Compound	Case	Functional	Remark	Core-level Si 2p3/2 binding-energy shift (relative to Si bonded to C and 3 Cl in gaseous Si(nPr)Cl3) [eV]
α-cristobalite SiO2(101) surface with 4.9 single silanol groups per nm²	Si atom (in C3H7Cl2Si; bonded to C and 2 Cl, and to O of the surface) of the adsorbed product of the step O-H* + Si(nPr)Cl3 → O-Si(nPr)Cl2* + HCl, at a coverage of 0.61/nm²	HSE06 ΔSCF on r²SCAN+rVV10 geometries	not checked against measurements; the product may have lower forms	-0.41